First-principles data

Compound	System	Theory	Remark	Wall-migration barrier for the entire wall advancing one step, each O staying in its own cation tetrahedron [mJ/m²]
the 180° domain wall on (010) in polar orthorhombic (Pca21) ZrO2	with the tetragonal pattern kept and the polar layers in register, at -2% biaxial strain across the polar axis	LDA on r2SCAN+rVV10 geometries	not checked against measurements; may be far too low, as this method favours a form midway through the step	12.4